Q: What does PBEsol give for rhombohedral Li₂NbBiO₆ (R3) (-0.5% equibiaxial strain in (0001))?
A: The hole effective mass (harmonic mean over directions) is 2.280 m₀, the E_strain is 0.592 meV per atom and the mean in-plane stress (negative in compression) is -1.213 GPa.

Q: What does MS2 give for LaAgO2 (R-3m)?
A: The volume per atom is 19 Å3/atom.

Q: What does PET-OMAD-S (machine-learned potential) give for trigonal Sn₂ZnSeTe₂ (P3̄m1)?
A: The elastic tensor component C44 is 20.92 GPa.

Q: What does SevenNet-l3i5 (machine-learned potential) give for rhombohedral Sc₂InGaSe₆ (R3)?
A: The incompressibility is 36 GPa.